ωB97X-D3(BJ) run on homogeneous gas-phase protolytic reaction between MoF6 and HI producing MoF5I and HF finished: Mo-I distance (new bond in the first product) = 2.58 Å, Mo-I Mayer bond order (new bond in the first product) = 1.40, Hirshfeld charge on the Mo in the first product = 1.00 e, H-F distance (new bond in the second product) = 0.93 Å, H-F Mayer bond order (new bond in the second product) = 0.97
ωB97X-D3(BJ) run on gas-phase formation of MoH(O)2I and AlH2I from MoO2I2 and AlH3 via ligand exchange finished: Mo-I distance (reacting bond in the first reactant) = 2.57 Å, Mo-I Mayer bond order (reacting bond in the first reactant) = 1.12, Hirshfeld charge on the Mo in the first reactant = 0.75 e, Al-H distance (reacting bond in the second reactant) = 1.59 Å, Al-H Mayer bond order (reacting bond in the second reactant) = 0.95, Hirshfeld charge on the Al in the second reactant = 0.49 e
ωB97X-D3(BJ) run on gas-phase formation of MoOCl2I and SiH2ClI from MoOCl3 and SiH2I2 via ligand exchange finished: Mo-I distance (new bond in the first product) = 2.56 Å, Mo-I Mayer bond order (new bond in the first product) = 1.21, Hirshfeld charge on the Mo in the first product = 0.69 e, Si-Cl distance (new bond in the second product) = 2.04 Å, Si-Cl Mayer bond order (new bond in the second product) = 1.18, Hirshfeld charge on the Si in the second product = 0.30 e
ωB97X-D3(BJ) run on the gas-phase ligand exchange MoO2I2 + SiH3N(CH3)2 → MoO2(N(CH3)2)I + SiH3I finished: Mo-I distance (reacting bond in the first reactant) = 2.57 Å, Mo-I Mayer bond order (reacting bond in the first reactant) = 1.12, Hirshfeld charge on the Mo in the first reactant = 0.75 e, Si-N distance (reacting bond in the second reactant) = 1.72 Å, Si-N Mayer bond order (reacting bond in the second reactant) = 1.11, Hirshfeld charge on the Si in the second reactant = 0.34 e
ωB97X-D3(BJ) run on gas-phase formation of MoO2ClI and AlClI2 from MoO2Cl2 and AlI3 via ligand exchange finished: Mo-I distance (new bond in the first product) = 2.57 Å, Mo-I Mayer bond order (new bond in the first product) = 1.12, Hirshfeld charge on the Mo in the first product = 0.82 e
ωB97X-D3(BJ) run on gas-phase formation of MoO2(C2H5)I and Zn(C2H5)I from MoO2I2 and Zn(C2H5)2 via ligand exchange finished: Mo-I distance (reacting bond in the first reactant) = 2.57 Å, Mo-I Mayer bond order (reacting bond in the first reactant) = 1.12, Hirshfeld charge on the Mo in the first reactant = 0.75 e, Zn-C distance (reacting bond in the second reactant) = 1.96 Å, Zn-C Mayer bond order (reacting bond in the second reactant) = 0.97, Hirshfeld charge on the Zn in the second reactant = 0.48 e